Simulation summary

HSE06 with spin-orbit coupling where it matters, at 300 K predicts that Ag2CdSiSe2S2 (space group C2) has a hole density-of-states effective mass (HSE06) of 1.69 m_e.
HSE06 gives HfPtSn (space group F-43m) a hole density-of-states effective mass (HSE06) of 1.33 m_e, a valence band complexity factor N_v*K* from HSE06 of 2.5, a minimum effective mass of holes over all directions at the HSE06 level of 0.72 m_e, a largest principal hole effective mass (HSE06) of 0.72 m_e, a minimum vertical separation between the two highest valence bands near the VBM (HSE06) of 0.00 eV and an assured N_v*K* for holes (HSE06) of 2.5.